| compound | case | method | remark | electron affinity [eV] |
|---|---|---|---|---|
| S4SnTi | sheet | PBE | - | 6.33 |
| Mo2SSe3 | sheet, -3% uniaxial strain along a shortest lattice vector | vdW-DF-cx | doubtful | 3.78 |